r²SCAN ΔSCF on r²SCAN+rVV10 geometries predicts that an N atom (in C6H17N3Zr; bonded to 2 C and Zr; one of 2 alike) of the adsorbed product of the step O-Zr(NMe2)3* + O → O-Zr(NMe2)2(NMeCH2)* + OH (earlier: Zr(NMe2)4 binds at O-H and loses NMe2 as HNMe2) on α-cristobalite SiO2(101) with 4.9 single silanols per nm² (coverage 0.61 per nm²) (remark: its lab check passed, but had no case like this; the product may have lower forms) has a N 1s core ionization energy (relative to the vacuum level of the surface with no adsorbate, calibrated using one experimental peak) of 402.70 eV.